We ran optB86b-vdW on a SnSSe (Se-Sn-S from the bottom) on SnS2 bilayer sliding from AbC AcB to AbC BaC stacking (sites lettered from the bottom, anions in capitals, strained to a common lattice) (remark: not checked against measurements; sensitive to the choice of valence shells) and found that its layer–layer binding energy per unit area, AbC AcB stacked is 20.41 meV Å⁻², its sliding barrier out of AbC AcB stacking is 20.83 meV per unit cell, its sliding barrier normalized by interface area, out of AbC AcB stacking is 1.749 meV Å⁻², its sliding barrier out of AbC BaC stacking is 17.83 meV per unit cell and its peak sliding shear stress from the AbC AcB stacking configuration is 414 MPa. We ran RPBE//rev-vdW-DF2 on Ru(CH3)Cp(CO)2 adsorbed on Ru(0001) precovered with 7.5 NH per nm² (1.59 nm² cell) (remark: the same calculation in rev-vdW-DF2 missed its lab check on clean surfaces; the layer has a lower arrangement that the search missed) and found that its ΔE_ads (negative for stable adsorption) is 0.68 eV. We ran DD-RSH-CAM on Ni on a lattice site in silicon and found that its dNN(Ni–Si) at q = +1 is 2.41 Å and its displacement of Ni from the lattice site in charge state +1 is 0.17 Å. We ran ωB97M-V/C-PCM//B3LYP-D4 on Zn–Te bond oxidation in Zn(OH)(H2O)2-TeH (ZnTe cluster model) by aqueous H2O2 (3 further explicit waters, etchant at 1 mol/L, multistep oxidation) (remark: this method missed its lab check; includes the metal's uptake of water; the metal may hold too few waters) and found that its ΔG of the reactant complex vs. separated reactants (25 °C) is -19.0 kJ mol⁻¹, its ΔG at 25 °C from the separated reactants to the first transition state (Zn–O bond formation with hydrogen transfer) is 26.0 kJ mol⁻¹, its free energy at 25 °C of the intermediate with the bond unbroken and a new non-aqua ligand on the metal centre, relative to the isolated reactants is -8.1 kJ mol⁻¹ and its ΔG of the product complex vs. separated reactants (25 °C) is -192.0 kJ mol⁻¹. When an interstitial Co atom in hexagonal germania (in the lowest form on its migration path) is calculated with r2SCAN (remark: a rival form or path lies close; the supercell may bias an open shell's anisotropy; not checked against measurements), the lowest eigenvalue of the elastic dipole tensor in charge state +2, with the Fermi level at the VBM (positive for lattice expansion) is 0.4 eV, the middle principal elastic dipole moment at charge +2, Fermi level at VBM (sign convention: positive expands the crystal) is 2.8 eV and the highest elastic dipole principal value for the defect with charge +2, Fermi level at the top of the valence band (expansion positive) is 3.0 eV. We ran r²SCAN+rVV10 on the reaction O-SnCl* + Sb(SiMe3)3 → O-Sn(Sb(SiMe3)2)* + SiMe3Cl (ligand swap with a co-reactant; following O-H* + SnCl2 → O-SnCl* + HCl; the grafted Sn is bonded to one O and one OH of the surface) on α-cristobalite SiO2(101) surface with a single-silanol density of 4.9 nm⁻² (1.63 nm² cell) and found that its formed Sn-Sb bond length in the final state (FS) is 2.84 Å. We ran ωB97X-D3(BJ) on the gas-phase formation of Sn(C2H5)(CH3)3 and Zn(C2H5)(CH3) from Sn(CH3)4 and Zn(C2H5)2 via ligand exchange and found that its Sn–C bond distance (reacting bond, first reactant) is 2.14 Å, its Mayer bond order of the reacting Sn-C bond in the first reactant is 1.02, its Hirshfeld charge of Sn in the first reactant is 0.52 e, its r(Zn-C) for the reacting bond of reactant 2 is 1.96 Å, its MBO of the reacting Zn–C bond in reactant 2 is 0.97 and its Hirshfeld charge of the zinc atom in the second reactant is 0.48 e. We ran harmonic transition-state theory on rev-vdW-DF2 on the elementary step AlCl3(ads) + CuI(ads) → AlCl3I(ads) + Cu(ads) on θ-CuAl2(101) (Al/Cu termination) (remark: this method missed its lab check on barriers; only an estimate, as no saddle converged; further bonds break past the saddle) and found that its log10 of the site-normalized forward rate constant in s⁻¹ at unit coverages, 200 °C is 4.2, its log10 of the site-normalized forward rate constant in s⁻¹ at unit coverages, 300 °C is 5.7, its log10 of the site-normalized forward rate constant in s⁻¹ at unit coverages, 400 °C is 6.7 and its log10 of the reverse rate constant in s⁻¹ at 300 °C, per site at unit coverages is 11.0. When an Al atom (bonded to C and 2 Cl, and to Si of the surface) of intact adsorbed AlMeCl2 on pristine (010) facet of Pnma NiSi (smallest lattice constant b) (coverage 0.89 per nm²) is calculated with RPBE ΔSCF on r²SCAN+rVV10 geometries (remark: its lab check passed, but had no case like this; the thin slab distorts; the surface is metastable, as it has a lower form; its calibration, in a metal, may not carry over; at best metastable, as a reacted form is lower), the Al 2p3/2 core-level binding energy (CLBE, Fermi-level reference, aligned to one measured peak) is 73.51 eV. We ran r²SCAN+rVV10 on the band of the rock of CH3 bonded to Al (mixed with the rock of CH3 bonded to Ga; the highest in wavenumber of 4 such; one mode per cell) at the reacting site before the step AlMe2* → AlMe* + Me* (earlier: AlMe3 monomer dissociates at its bond to Me) on bare a-InGaZnO4 (1.2 nm² cell) (remark: such values missed their lab check in r2SCAN+rVV10; one small patch, and a learned potential made the glass) and found that its vibrational frequency in the harmonic approximation is 743 cm-1. When a Cl atom (in Cl3Si; bonded to Si; one of 3 alike) of reacted Si2Cl6 (split into Cl3Si (on Pt), Cl2Si (on Pt) and Cl (on Pt)) on Pt(111) (clean surface) (coverage 0.94 per nm²) is calculated with r²SCAN on r²SCAN+rVV10 geometries (remark: other products may be lower), the net Bader charge of the chlorine atom in the ground state is -0.72 e, the final-state Bader charge of Cl, including the core-hole charge is -0.03 e, the change in adsorbate Bader electron population from the ground state to the core-hole state (overestimates electron transfer) is 0.68 and the max–min spread in initial-state Cl 2p3/2 chemical shifts among like atoms is 0.27 eV. We ran r²SCAN+rVV10 on the removal of one surface atom as Ti(g) on rearranged form of bare C54-TiSi2(001), after adsorbing 15.3 Br per nm² (1.57 nm² cell) (remark: not checked against measurements; a lower structure may exist; a rebuilt layer, which a real surface needn't reach; an upper bound; r2SCAN+rVV10's magnetism here may be an artefact) and found that its lowest removal energy found among the sites, with any ligands supplied by the surface is 6.94 eV. When a recoiling Sb atom in Sb2Te3 (tetradymite structure, bonded to 6 Te, 140-atom cell at 0 K, at r2SCAN+rVV10's lattice, kicked along [-0.84 1 -0.16 -0.28], 14° from pointing at a bonded neighbour, on a line that passes 0.8 Å from the Te atom 3.1 Å ahead, one trajectory after a recoil of 10.9 eV) is calculated with HSE06 on r²SCAN geometries (remark: not checked against measurements), the total formation energy of the relaxed residual defects is 0.97 eV. We ran r²SCAN+rVV10 on one NO molecule in a-SiBCN containing 8 at.% H (Si28B24N54C8H10 cell) (at one cell's lowest site, centred 2.88 Å from the nearest atom of the undisturbed glass, closest contact N to N 2.73 Å, at rest) (remark: the glass is a bond-switching model; bonds of the glass change; the search can miss sites where the gas takes an electron or reacts; for the intact gas, which may also react with the glass; counted from a lower form of the glass) and found that its highest harmonic vibrational wavenumber of the guest in the rigid glass is 1940 cm-1, its harmonic vibrational frequency of the guest's 2nd highest mode with the glass atoms frozen is 160 cm-1, its 3rd largest harmonic wavenumber of the guest species with the host immobilized is 150 cm-1, its 4th highest harmonic frequency of the guest (host atoms fixed) is 110 cm-1 and its 5th highest harmonic frequency of the guest (host atoms fixed) is 100 cm-1. We ran r2SCAN on an O atom (bonded to 1 Ga and 2 Zn; 1.68 Å from the defect) at interstitial H (charge -1; as a hydroxyl; nearest metals Ga at 2.4 Å, Zn at 2.5 Å, Ga at 2.8 Å, In at 2.8 Å and Zn at 3.0 Å) in a-InGaZnO (In:Ga:Zn = 1:4:1) (remark: such values missed their lab check; a learned potential made the glass; metals trap two of the electrons, and in HSE06 such forms are almost never as stable as charge +1) and found that its ¹⁷O quadrupole coupling constant (C_Q) is -2.54 MHz and its ηQ is 0.72. We ran r²SCAN+rVV10 on the band of the antisymmetric deformation of CH3 bonded to N (mixed with the umbrella of CH3 bonded to N; the lower in wavenumber of 2 such; 2 modes per cell) at the reacting site after the step SiMe3(NMe2) → SiMe3* + NMe2* on pristine GaN(10-10) (1.0 nm² cell) (remark: the product may have lower forms) and found that its ω_harm (intensity-weighted mean) is 1431 cm-1 and its harmonic vibrational frequency upon H-to-D isotopic substitution is 1038 cm-1. We ran r2SCAN on a Sn dopant on a La site in A-lanthana (net spin 0 μB at charge -1 and 1 μB at charge -2, in a metastable form at charge -1) (remark: one charge is never the lowest (negative U); one charge would lose its carrier to a band; from an extrapolated curve; such values missed their lab check) and found that its lattice relaxation energy in charge state -2, starting from the relaxed structure of charge state -1 is 1.27 eV and its Huang-Rhys parameter for charge state -2, from the relaxed geometry of charge state -1 is 80. We ran binary-encounter-Bethe (BEB) theory on G0W0 levels//ωB97X-D3(BJ) on gaseous Cr(CO)5(PH3) (name: pentacarbonyl(phosphine)chromium) (remark: not checked against measurements) and found that its Maxwellian electron-impact ionization rate coefficient at Te = 2 eV is 8.1e-16 m³/s, its Maxwellian electron-impact ionization rate coefficient at Te = 3 eV is 5e-15 m³/s, its Maxwellian electron-impact ionization rate coefficient at Te = 5 eV is 2.9e-14 m³/s and its Maxwellian electron-impact ionization rate coefficient at Te = 10 eV is 1.5e-13 m³/s. When solute Hf atoms in OsAl [Pm-3m, no. 221] (rich limits set by the pure elements or spontaneous vacancies, ignoring other compounds) is calculated with r2SCAN (remark: this method missed its lab check), the equilibrium activation energy for diffusion by the Al vacancy mechanism, relative to its most stable site (Os-rich limit) is 6.53 eV and the equilibrium Ea for Al-vacancy-assisted diffusion from the ground-state site, Al-rich is 7.78 eV. When the ligand dissociation step Al(CH3CH(CH2)CH3)F2_ads → AlF2_ads + CH3CH(CH2)CH3_ads on the Al-terminated Ni2Al3(10-11) slab is calculated with rev-vdW-DF2 (remark: this method puts whole depositions too far uphill), the ΔE_rxn (species adsorbed separately) is 0.30 eV. We ran r²SCAN+rVV10 on the reaction N-H* + PO(OMe)3 → N-PO(OMe)2* + MeOH (first ligand exchange) on β-Si3N4(0001) with 6.0 NH2 and 6.0 NH per nm² (1.50 nm² cell) (remark: charges from the smooth valence density) and found that its net Bader charge of the reacting N at the TS is -1.78 e, its net Bader charge of the reacting H at the TS is 0.56 e, its net Bader charge of the reacting P at the TS is 3.50 e and its net Bader charge of the reacting O at the TS is -1.19 e. When a gain peak (mostly the O-H stretch of weakly hydrogen-bonded OH bonded to Ga) in the infrared difference spectrum (after less before, reacting groups only, field normal to the surface, 20 cm-1 line width) of the step O-H* + MoO2Cl2 → O-MoO2Cl* + HCl on GaAs(110) fully covered with Ga–OH and As–H groups (one adsorbate per top-layer Ga or As) (1.4 nm² cell) is calculated with r²SCAN+rVV10 (remark: not checked against measurements; the product may have lower forms), the infrared intensity per cell of a single line as high as the gain peak is 4.3 km/mol. We ran RPBE on r²SCAN geometries on Be migration by the vacancy mechanism in RuAl [Pm-3m] (on Ru's site, paired with a vacancy of Ru) (remark: the same calculation in r2SCAN missed its lab check; an upper bound) and found that its Q at fixed vacancy concentration is 1.93 eV. We ran harmonic transition-state theory on rev-vdW-DF2 on the reaction Co(CH3CH(CH2)NC(CH3)NCH(CH3)CH3)* → Co* + CH3CH(CH2)NC(CH3)NCH(CH3)CH3* on Co/Si-terminated CoSi(100) precovered with 15.4 Si per nm² (1.56 nm² cell) (remark: this method missed its lab check on clean surfaces' barriers; the surface itself rearranges; the layer rearranges into a lower form than its reference; an adsorbed state may be short-lived; the layer is metastable) and found that its log10 of the reverse rate constant in s⁻¹ at 300 °C, per site at unit coverages is -0.5. When diffusion of interstitial S in cobalt [P63/mmc, no. 194] (ferromagnetic, in the fastest direction, within the (001) plane, under 1 bar of S2, as if the solution stayed dilute and no compound formed) is calculated with PBEsol + harmonic transition-state theory on rescaled RPBE geometries and vibrations (remark: not checked against measurements), the log10 permeability in atoms/(m·s) at 100 °C is -10.3, the log10 permeability in atoms/(m·s) at 400 °C is 2.4 and the log10 permeability in atoms/(m·s) at 800 °C is 8.4. When a Cl atom (bonded to 3 W of the surface; one of 3 alike) of reacted PCl3 (split into P (on W) and 3 × Cl (on W)) on W(110) (clean surface) (coverage 0.88 per nm²) is calculated with PBEsol ΔSCF on r²SCAN+rVV10 geometries (remark: its lab check passed, but had no case like this; other products may be lower), the Cl 2p3/2 core-level binding energy (CLBE, Fermi-level reference, aligned to one measured peak) is 199.63 eV. We ran r²SCAN on r²SCAN+rVV10 geometries on a C atom (in a molecule with no bond to the surface; bonded to 2 C and Si) of intact adsorbed SiPh(OMe)3 on hydroxylated (0001) surface of α-Al2O3 with a bridging OH density of 15.3 nm⁻² (coverage 0.73 per nm²) and found that its net Bader charge of the carbon atom in the ground state is -0.66 e, its final-state Bader charge of C, including the core-hole charge is -1.49 e and its change in adsorbate Bader electron population from the ground state to the core-hole state (overestimates electron transfer) is 0.07. We ran HSE06 on an O vacancy–F complex in the interface region of Al2O3 on 4H-SiC(0001) (0.8 Å into the amorphous Al2O3 from interface 1, the Si face, (0001), of 4H-SiC against Al2O3) (remark: one site in one model) and found that its total spin magnetic moment (q = 0) is 1 μ_B, its closest-neighbor bond length of the F atom, to Si, charge state 0 is 1.637 Å, its net atomic charge on the F atom from IAO population analysis, charge state 0 is -0.49 e and its max. Hirshfeld spin per atom (Al, q = 0) is 0.46 μ_B. We ran ωB97X-D3(BJ) on the ligand exchange Mo(N(CH3)2)4 + Al(CH3)3 → Mo(N(CH3)2)3(CH3) + Al(N(CH3)2)(CH3)2 in the gas phase (remark: a ground state's spin is unsure) and found that its length of the new molybdenum–carbon bond in the first reaction product is 2.11 Å, its Mayer bond order of the first product's new molybdenum–carbon bond is 1.09 and its q_Hirshfeld(Mo) in product 1 is 0.62 e. We ran ωB97M-V//ωB97X-D3(BJ) on the product complex of the gas-phase abstraction Ru(acac)2(CO)2 + OH → Ru(CH3C(O)CHC(CH2)O)(acac)(CO)2 + H2O (doublet; acac: acetylacetonate) (remark: not checked against measurements) and found that its H(298 K) − ΣH(free reactants, 298 K) is -124.5 kJ mol⁻¹. When a surface Ti atom (bonded to 5 N, and to C of the adsorbate; level with the adsorbate-free surface's top heavy atom) beside intact adsorbed CF3 on pristine TiN (100) facet (coverage 0.86 per nm²) is calculated with r²SCAN ΔSCF on r²SCAN+rVV10 geometries (remark: its lab check passed, but had no case like this), the Ti 2p3/2 relative binding energy (substrate line set to zero) is 0.20 eV, the ΔBE_initial(Ti 2p3/2) vs. substrate peak is 0.21 eV and the final-state term of ΔEB(Ti 2p3/2) relative to the substrate peak is -0.01 eV. When Pd diffusion by exchange with a vacancy in rhenium [P63/mmc, no. 194] (on Re's site, paired with a vacancy of Re) is calculated with r2SCAN, the QTAIM charge of Pd in the ground-state configuration is -0.52 e, the μ(Pd) in the lowest-energy state is 0 μ_B, the relaxation volume in the lowest-energy state is -5.2 Å3 and the minimum Pd-Re distance in the ground state is 2.72 Å.